We ran GGA-PBEsol on Al3Ta3C5 (P63/mmc, hexagonal) (under 5 GPa) and found that its D(E) averaged from about 0.4 eV below to about 0.4 eV above E_F is 0.249 states/eV per atom.